DFT results

ordered Hf0.4Zr0.4Ti0.2N (R-3m)
functional: PET-OMat-S (machine-learned potential)
lowest optical phonon at the zone centre (negative if imaginary): 79.03 cm⁻¹

Ni5Si3 (Cmmm)
functional: DFT-PBE
lowest optical phonon at the zone centre (negative if imaginary): -75.94 cm⁻¹

BaS (P6_3/mmc), +1.6% strain applied along the [1-100] axis
functional: DFT-PBEsol
lowest optical phonon at the zone centre (negative if imaginary): 47.57 cm⁻¹

ScAlO3 (C2/m), ε_biax = -1.6% in the (001) plane
functional: DFT-PBEsol
lowest optical phonon at the zone centre (negative if imaginary): 107.5 cm⁻¹
mean electronic relative permittivity: 3.817
long-wavelength refractive index (mean over directions): 1.954

stishovite (SiO2) (P42/mnm), +3% uniaxial strain along [100]
functional: DFT-PBEsol
lowest optical phonon at the zone centre (negative if imaginary): 229.1 cm⁻¹
mean electronic relative permittivity: 3.481
lab value: unstrained SiO2 (phase not stated): electronic permittivity = 2.3 (from n squared)

Ca2H3NO6 (P-62m)
functional: DFT-PBEsol
lowest optical phonon at the zone centre (negative if imaginary): 12.11 cm⁻¹
mean electronic relative permittivity: 3.075
long-wavelength refractive index (mean over directions): 1.754
birefringence (extraordinary less ordinary index): -0.117

TiWAl6 (P4/mmm)
functional: DFT-PBE
lowest optical phonon at the zone centre (negative if imaginary): 128.0 cm⁻¹

InTe (I4/mcm)
functional: DFT-r2SCAN
lowest optical phonon at the zone centre (negative if imaginary): -35.21 cm⁻¹